First-principles data

- amorphous InGaZnO4 of low density (4.75 g/cm³), O vacancy holding one H (charge 0; as H on metal; the missing O was bonded to 3 In; nearest metals In at 2.3 Å, In at 2.3 Å, In at 3.0 Å, Zn at 3.2 Å and Ga at 3.2 Å): HSE (remark: not checked against measurements; a learned potential made the glass; a separate and much higher structure than the next lower charge's) E(q) − [E(q+1) + E(q−1)]/2 (positive means charge state q is never stable) 1.01 eV